formula; case; method; remark; result
Ge(110), with one F on each top Ge atom; "etch step Cl2(g) → Cl (on its neighbour Ge) + Cl (on the site's own Ge), with the surface's Ge-Ge (the named bond) parted (the first reaction of Cl2 near the Ge-Ge chain bond of (*Ge)(*GeF)GeF2; once the site has reacted with 1 F2), 1.36 nm² cell"; transition-state theory on r²SCAN+rVV10; "this method missed its lab check on barriers; another bond may react more easily"; "log10 of the pseudo-first-order rate constant in s⁻¹ per free site, from the gas at 1 Torr and 25 °C 1.2; log10 of the pseudo-first-order rate constant in s⁻¹ per free site, from the gas at 1 Torr and 250 °C 1.6; log10 of the pseudo-first-order rate constant in s⁻¹ per free site, from the gas at 1 Torr and 600 °C 2.0; log10 of the first-order rate constant in s⁻¹ for reaction of the adsorbed reactant at 25 °C 5.6; log10 of the first-order rate constant in s⁻¹ for reaction of the adsorbed reactant at 250 °C 8.3; log10 of the first-order rate constant in s⁻¹ for reaction of the adsorbed reactant at 600 °C 9.7"
amorphous In-Zn-O with In:Zn = 1:5; "Zn atom (bonded to 5 O; to 4 O without the defect; 3.97 Å from the defect) at an O vacancy (charge +2; the missing O was bonded to 2 In and 2 Zn; nearest metals Zn at 2.3 Å, Zn at 2.4 Å, In at 2.4 Å, In at 2.7 Å and Zn at 2.9 Å)"; r2SCAN; "not checked against measurements; a learned potential made the glass; without the cell's charged background, about 0.2 eV higher per unit of positive charge; with the core hole its sign may differ"; "initial-state Zn 1s binding energy relative to the average for zinc in the defect-free film 0.48 eV; Zn 1s BE shift (initial state only, same atom, defective minus pristine) -0.01 eV"